Simulation summary

When the band of the rock of CH3 bonded to N (the 3rd highest in wavenumber of 3 such; 2 modes per cell) at the reacting site before the step O-Hf(C5H5)(NMe2)(OH)* + H2O → O-Hf(C5H5)(OH)2* + HNMe2 (earlier: HfCp(NMe2)3 binds at O-H and loses NMe2 as HNMe2, then H2O replaces the grafted group's NMe2 with OH, releasing HNMe2) on α-cristobalite SiO2(101) with 4.9 single silanols per nm² (1.6 nm² cell) is calculated with r2SCAN+rVV10 (remark: not checked against measurements), the IR intensity per cell with the field normal to the surface is 0.4 km/mol.